First-principles data

Crystal & Space group & Case & Theory & Remark & Result \\
\hline
AlCo3(11-20) surface & P-6m2, No. 187 & 3.8 Å thick & DFT (r2SCAN) & - & DOS within ~0.2 eV of EF 0.707 states/eV per atom; spin polarisation near the Fermi level -52.28 %; largest local spin magnetic moment μ_spin 2.061 Bohr magnetons \\
Hf2Ti3CN4 & I4mm & Zr substituting for Hf (next to 1 C and 5 N), 25% Zr & DFT (r2SCAN) & - & DOS within ~0.4 eV of EF 0.357 states/eV per atom \\
Cu3Ni5 & R-3m, No. 166 & neutral vacancy on the Ni sublattice (VNi) (site 2 of 3), 32-atom simulation cell, Ni-rich chemical potentials & SevenNet-0 (machine-learned potential) & - & E_form 0.84 eV \\
GeInTe3 & P-31m, No. 162 & Te-site Bi (BiTe), Bi doping level: 16.7% & HSE06+D3(BJ) & - & calculated energy gap between occupied and unoccupied states 0.000 eV \\
CoMgZn12(100) surface & C2/m, No. 12 & 10.4 Å thick & HISS & doubtful: it includes the strain energy of another functional's geometry & γ_surf 1.21 J/m2 \\
BaO8Ru2(110) surface & C2/m, No. 12 & 4.7 Å thick & DFT (LDA) & doubtful: it includes the strain energy of another functional's geometry & γ_surf 0.23 J/m2 \\
BaO6PdSb(11-20) surface & P312, No. 149 & 5.3 Å thick & MACE-MPA-0 (machine-learned potential) & - & γ_surf 0.81 J/m2 \\
Ca2CrO6Ta & C2/m, No. 12 & neutral vacancy on the Ca sublattice (VCa), 40-atom cell, chemical potentials of the pure elements & WC & not the ground state; doubtful: it includes the strain energy of another functional's geometry & E_form 6.23 eV \\
Pd5HgSe & P4/mmm & Cl substituting for Se, 1 in 4 & optPBE-vdW & - & DOS within ~0.4 eV of EF 0.476 states/eV per atom \\
CuLa3Pt & C2/m, No. 12 & - & r2SCAN+D3(BJ)-ATM & - & DOS within ~0.2 eV of EF 0.890 states/eV per atom \\
AlInMg3O6 & R3m, No. 160 & O-site Cl (ClO) (site 3 of 6), 1 of 18 replaced & DFT (PBEsol) & - & calculated maximum bandgap in the neighbourhood of the Fermi energy 1.997 eV; calculated energy gap between occupied and unoccupied states 0.000 eV \\
Mn3PtS8 & R-3m, No. 166 & 2D form, number of layers: 1 & r2SCAN+rVV10 & doubtful & electron band mass 0.59 m_e \\
LaS4Tl5(100) surface & C2/m, No. 12 & 16.6 Å thick & hybrid DFT (HSE06) & - & ionization potential 5.08 eV \\
AlAs4In6P3 & Cm, No. 8 & neutral vacancy on the P sublattice (VP) (site 2 of 3), supercell of 42 atoms & BEEF-vdW & - & DOS within ~0.4 eV of EF 0.399 states/eV per atom \\
SrNi4O8 & R-3m & B substituting for O (site 1 of 2), 1 in 16 & DFT (r2SCAN) & - & DOS within ~0.4 eV of EF 0.286 states/eV per atom; spin polarisation near the Fermi level 88.23 %; net spin magnetic moment per cell 9 Bohr magnetons; largest local spin magnetic moment μ_spin 1.395 Bohr magnetons \\
PdGe3P2 & P1 & - & hybrid DFT (HSE06) & - & calculated E_gap 0.00 eV \\
Au2Pd5V(100) surface & I4/mmm, No. 139 & 9.8 Å thick & DFT (PBEsol) & - & work function 5.04 eV \\
InAlPSb & R3m & (11-20) surface, 6.3 Å film & DFT (r2SCAN) & - & nearest-neighbor distance averaged over all atoms 2.538 Å; vertical distance between the film's topmost and bottommost nuclei 5.319 Å; minimum interatomic distance 2.321 Å \\
Co7CuNi2 & P3m1, No. 156 & Co-site Mn (MnCo) (site 5 of 7), Mn doping level: 3.57% & OFR2 & - & DOS within ~0.4 eV of EF 0.890 states/eV per atom; spin polarisation near the Fermi level -54.46 %; net spin magnetic moment per cell 52.53 Bohr magnetons; largest local spin magnetic moment μ_spin 2.845 Bohr magnetons \\
Ni2Ti3 & P4/mmm, No. 123 & - & DFT (PBEsol) & - & V/N 13.8 Å3/atom \\
Mg6STe5 & C2/m, No. 12 & - & PET-OMat-S (machine-learned potential) & - & E_f -0.88 eV per atom \\
RbO2 & C2/c & (010) surface, 6.8 Å film & DFT (PBEsol) & - & work function 3.54 eV \\
H2ILiSe & Pmma, No. 51 & - & DFT (PBEsol) & - & unit cell dimension a 7.373 Å; b-axis lattice constant 4.241 Å; length of lattice vector c 6.453 Å \\
Al3Co2Ti & P4/mmm, No. 123 & neutral vacancy on the Co sublattice (VCo), supercell of 24 atoms & HSEsol & - & DOS within ~0.4 eV of EF 0.353 states/eV per atom \\
Ta5W3(110) surface & P4/mmm, No. 123 & 9.1 Å thick & DFT (r2SCAN) & - & nearest-neighbor distance averaged over all atoms 2.716 Å; vertical distance between the film's topmost and bottommost nuclei 6.753 Å; minimum interatomic distance 2.696 Å \\
Hg6S2Se3Te & P-4m2 & neutral S vacancy, 24-atom cell & TM & - & calculated maximum bandgap in the neighbourhood of the Fermi energy 0.439 eV; calculated energy gap between occupied and unoccupied states 0.439 eV \\
Ni5Pt3(11-20) surface & R3m, No. 160 & 5.3 Å thick & DFT (r2SCAN) & doubtful: it includes the strain energy of another functional's geometry & γ_surf 2.14 J/m2 \\
Ni3Ru4(001) surface & C2/m, No. 12 & 22.8 Å thick & r2SCAN+rVV10 & - & γ_surf 3.16 J/m2 \\
Cd2STe3Zn2 & Pm, No. 6 & neutral Te-on-Cd antisite defect (TeCd) (next to 1 S and 3 Te), 32-atom cell, chemical potentials of the pure elements & vdW-DF-C09 & doubtful: it includes the strain energy of another functional's geometry & E_form 2.46 eV \\
Zr2Sn2FeNi & P4212 & - & PET-OMat-S (machine-learned potential) & - & C44 56.66 GPa; max. Γ phonon freq. (computed cell) 268.1 1/cm; Voigt-Reuss-Hill Poisson ratio ν_VRH 0.277; polycrystalline longitudinal sound velocity 4.874 km/s; transverse elastic wave velocity in the polycrystal 2.707 km/s; elastic Debye temperature θD 341.8 K \\
corundum-type Ti2O3 & R-3c & In substituting for Ti, 1 in 16 & DFT (r2SCAN) & - & DOS within ~0.4 eV of EF 0.488 states/eV per atom \\
FeNbNi2 & I4/mmm, No. 139 & - & DFT (PBEsol) & - & unit cell dimension a 3.581 Å; length of lattice vector c 7.490 Å; mass per unit volume 9.200 g/cm³; nearest-neighbor distance averaged over all atoms 2.532 Å; minimum interatomic distance 2.532 Å \\